DFT (r2SCAN) run on LiN3 [C2/m, No. 12] finished: valence-band separation E_v1 − E_v2 = 0.13 eV
DFT (r2SCAN) run on NaGe2N3 [Cmc2_1, No. 36] finished: valence-band separation E_v1 − E_v2 = 0.00 eV